We ran hybrid DFT (HSE06) on a (11-20) slab of Zr<sub>4</sub>SiC<sub>2</sub>P (#187) (6.7 Å thick) and found that its electron work function is 3.0 eV. When NaGeSb (#186) is calculated with DFT (r2SCAN), the lattice parameter a is 4.053 Å and the cell length c is 11.73 Å. When SrMgAg<sub>2</sub>Ga<sub>2</sub> (#164) is calculated with AM05 (remark: doubtful: it includes the strain energy of another functional's geometry), the ΔE<sub>f</sub> is -0.3 eV per atom. We ran DFT (r2SCAN) on a (010) slab of ZnVO<sub>3</sub> (#63) (10.2 Å thick) and found that its electron affinity is 4.4 eV.